1. trigonal LuYO3 in P3m1: PBEsol εs 19.0
2. scheelite-type NaO4I in I41/a: PBE εs 9.3 [measured: static permittivity 6.3 (scheelite structure, polycrystal, 298 K)]